Computed values

| Formula | Symmetry | Case | Method | Result |
|---|---|---|---|---|
| WTiGe₂ | Pmm2 | -1.5% uniaxial strain along [001] | r2SCAN+rVV10 | density of electronic states g(E) within roughly 0.2 eV on either side of the Fermi level 0.391 states/eV per atom; mean magnitude of the group velocity on the Fermi surface 6.321 10⁵ m/s |
| TaV₃N₄ | R3̄m | - | r2SCAN+rVV10 | density of electronic states g(E) within roughly 0.2 eV on either side of the Fermi level 0.732 states/eV per atom |
| WC-type MoP | - | - | PW91 | density of electronic states g(E) within roughly 0.2 eV on either side of the Fermi level 0.384 states/eV per atom; mean magnitude of the group velocity on the Fermi surface 6.275 10⁵ m/s |
| TaMoTe₄ | P6̄m2 | - | DFT-LDA | density of electronic states g(E) within roughly 0.2 eV on either side of the Fermi level 0.544 states/eV per atom |